Q: What does optB88-vdW give for an Au dopant on an Ag site in AgNi4Zr (space group #216) (1 of 4 replaced)?
A: The DOS near EF (about ±0.4 eV) is 0.752 states/eV per atom.

Task: estimate the HISS result for a neutral B vacancy in Y2Pt2Pd4B (space group I4/mmm) (36-atom cell).
Answer: DOS near EF (about ±0.4 eV) 0.176 states/eV per atom

Task: estimate the PBEsol result for a neutral Sb antisite on the Al site (site 3 of 6) in Al6AsSb5 (space group #8) (pure-element reservoirs, 48-atom supercell) (remark: doubtful: it relaxed to a cell whose proportions differ from the given one's by over 8%).
Answer: formation energy E_f 1.68 eV

Task: estimate the r2SCAN+SOC result for a vanadium dopant on a Mo site (site 2 of 4) in Mo7Ta (space group #166) (1 of 28 replaced).
Answer: energy of substitution -0.34 eV

Task: estimate the DD-PBE0 result for a Se dopant on an As site (site 2 of 2) in Ba2GeAs2 (space group #14) (1 of 16 replaced).
Answer: computed max. energy gap near EF 0.424 eV, total spin magnetic moment of the cell 1 μ_B and maximum spin magnetic moment on a single atom 0.107 μ_B

Q: What does HSE12s give for the InPt4Sc3 (10-10) surface (space group #166) (6.6 Å slab)?
A: The computed Eg is 0.00 eV.

Task: estimate the r2SCAN result for an Al dopant on a Zn site in ZnCo3Sc4 (space group #123) (1 of 4 replaced) (remark: doubtful).
Answer: total spin magnetic moment of the cell 3.73 μ_B

Task: estimate the LDA result for the Al2InBAs4 (11-20) surface (space group #160) (5.9 Å slab).
Answer: ionization energy 4.69 eV

Task: estimate the r2SCAN result for Ir6Ti2B (space group #123).
Answer: DOS near EF (about ±0.4 eV) 0.355 states/eV per atom

Q: What does r2SCAN+rVV10 give for the FeMnYGe2 (100) surface (space group #119) (7.8 Å slab)?
A: The DOS near EF (about ±0.2 eV) is 0.492 states/eV per atom, the spin polarisation near the Fermi level is 19.04 % and the maximum spin magnetic moment on a single atom is 3.788 μ_B.

Q: What does r2SCAN give for a neutral Rh-on-Nb antisite in NbRh5Si (space group P4/mmm) (28-atom cell)?
A: The average outward displacement of the defect's nearest neighbors is -0.023 angstrom and the max. displacement of host atoms is 0.042 angstrom.

Q: What does PBEsol give for the Ag4Au4Pd (001) surface (space group #139) (4.0 Å slab) (remark: doubtful: the k-mesh, or the interpolation on it, may be too coarse)?
A: The DOS near EF (about ±0.2 eV) is 0.337 states/eV per atom.

Task: estimate the BEEF-vdW result for a neutral vacancy on the S sublattice (site 1 of 7) in Mo2Nb2S7Se (space group #6) (simulation box of 24 atoms).
Answer: DOS near EF (about ±0.4 eV) 0.515 states/eV per atom

Task: estimate the PBEsol result for a Ge dopant on a N site in Sn2CN2O (space group #56) (1 of 16 replaced) (remark: doubtful: the moment doesn't fit the electron count, so bands are partly filled on this k-mesh).
Answer: total spin magnetic moment of the cell 0.889 μ_B and maximum spin magnetic moment on a single atom 0.069 μ_B

Task: estimate the mBEEF result for Fe5Ge3 (space group Im-3m).
Answer: magnetic moment per atom 1.19 μ_B/atom
Measurements on Fe5Ge3 (B8_2, P63/mmc) find a saturation moment per atom of 1 μB (0 K).

Q: What does MS2 give for SnCdAs2 (space group #43)?
A: The computed Eg is 0.00 eV.
Experiment gives SnCdAs2 (chalcopyrite, I-42d) a band gap of 0.26 eV (298 K).

Task: estimate the MS-PBEl result for Sr2CaMoN4 (space group Pmn21).
Answer: computed max. energy gap near EF 2.477 eV and computed HOMO-LUMO gap 2.477 eV

Q: What does r2SCAN+D3(BJ)-ATM give for the SnCdAsSb (010) surface (space group #9) (13.4 Å slab)?
A: The ionization energy is 4.97 eV.

Q: What does r2SCAN give for a (100) slab of InCo2Hf2 (thickness: approx. 7 Å, indexing: ordered cell, substitution: Ir for outermost Co)?
A: The DOS near EF (about ±0.2 eV) is 0.690 states/eV per atom.

Task: estimate the PBEsol result for AuNbSe2 (space group #194).
Answer: softest optical mode frequency at q = 0 (negative if unstable) 25.07 cm^-1

Task: estimate the HSE06+D3 result for a 2D sheet of SnZrSe4 (space group #11) (2-layer).
Answer: average nearest-neighbor distance ⟨dNN⟩ 2.664 angstrom, separation of the outermost nuclei along the surface normal 9.717 angstrom and average spacing between adjacent layers 6.411 angstrom

Task: estimate the PBEsol result for the (100) surface of LuInO3 (space group Pnma) (11.4 Å film).
Answer: ionization energy 5.85 eV

Task: estimate the BEEF-vdW result for the (010) surface of Co3Si (space group Cmcm) (7.3 Å film) (remark: doubtful: it includes the strain energy of another functional's geometry).
Answer: surface formation energy 2.51 J/m²

Q: What does r2SCAN+rVV10 give for a neutral vacancy on the Sn sublattice in SnInAg (space group #10) (pure-element reservoirs, 24-atom supercell)?
A: The formation energy E_f is 0.60 eV.

Q: What does HSE06 give for a Fe dopant on a Co site in Co2CaBP (space group #107) (1 of 10 replaced)?
A: The DOS near EF (about ±0.4 eV) is 0.231 states/eV per atom.

Q: What does HSE06 give for a neutral vacancy on the Au sublattice in ZnAu (space group #198) (simulation box of 32 atoms)?
A: The DOS near EF (about ±0.4 eV) is 0.248 states/eV per atom.

Q: What does HSE03 give for a (010) slab of Rh2Ti (thickness ≈ 12 Å, Ta substituted for the outermost Ti)?
A: The computed Eg is 0.00 eV.

Task: estimate the optPBE-vdW result for a neutral vacancy on the Se sublattice in GeSeTe (space group #5) (pure-element reservoirs, 36-atom supercell) (remark: doubtful: it includes the strain energy of another functional's geometry).
Answer: formation energy E_f 0.90 eV

Q: What does vdW-DF2 give for a 2D sheet of PtSnSSe3 (space group #8) (2-layer) (remark: doubtful)?
A: The electron affinity is 5.60 eV.

Task: estimate the r2SCAN result for IrCo3Nb4 (space group #6).
Answer: density 10.35 g/cm3, average nearest-neighbor distance ⟨dNN⟩ 2.532 angstrom, cell length a 5.130 angstrom, b lattice parameter 4.089 angstrom, lattice parameter c 5.666 angstrom and lattice angle β of the conventional cell 91.00 deg

Q: What does r2SCAN give for Zn7Cu2La3 (space group #12)?
A: The shortest interatomic distance d_min is 2.547 angstrom.

Task: estimate the LDA result for a P dopant on a N site (site 2 of 2) in Nb7C3N4 (space group #187) (P doping level: 25%).
Answer: DOS near EF (about ±0.4 eV) 0.510 states/eV per atom